Calculated properties

Within DFT-r2SCAN, Y2TaPd9 in P4/mmm, No. 123 is found to have an average Y Bader charge of 1.72 e, an average Ta Bader charge of 1.61 e and an average Pd Bader charge of -0.56 e. Ba2ZnUTe5 in Cmc2_1, No. 36 was studied in r²SCAN+rVV10, where its average Ba Bader charge equals 1.41 e, its average Zn Bader charge equals 0.53 e, its average U Bader charge equals 1.77 e and its average Te Bader charge equals -1.02 e. Hf2IrGa2 in P4/mnc, No. 128 was studied in DFT-r2SCAN, where its average Hf Bader charge equals 1.54 e, its average Ir Bader charge equals -1.59 e and its average Ga Bader charge equals -0.75 e. Within DFT-r2SCAN, CaMg2Pt in Cmcm is found to have an average Ca Bader charge of 1.34 e, an average Mg Bader charge of 1.09 e and an average Pt Bader charge of -3.53 e. BCT-ZnO was studied in DFT-r2SCAN, where its average Zn Bader charge equals 1.29 e and its average O Bader charge equals -1.29 e. Within r²SCAN+U, MgTi2Si4O12 in P1, No. 1 is found to have an average Mg Bader charge of 1.78 e, an average Ti Bader charge of 2.11 e, an average Si Bader charge of 3.34 e and an average O Bader charge of -1.61 e. V3SnC in Cmcm, No. 63 was studied in DFT-r2SCAN, where its average V Bader charge equals 0.98 e, its average Sn Bader charge equals -1.00 e and its average C Bader charge equals -1.93 e. Ag8Ga2Al in C2/m, No. 12 was studied in DFT-r2SCAN, where its average Ag Bader charge equals -0.19 e, its average Ga Bader charge equals 0.23 e and its average Al Bader charge equals 1.03 e.